1. CrNi4 (I4/m): DFT (LDA) average DOS within approximately ±0.2 eV of the Fermi level 1.205 states/eV per atom
2. Ba2Sb (Fm-3m), on the lattice of Ba2As: hybrid DFT (HSE06) average DOS within approximately ±0.2 eV of the Fermi level 0.448 states/eV per atom, mean carrier speed at the Fermi energy 5.242 10⁵ m/s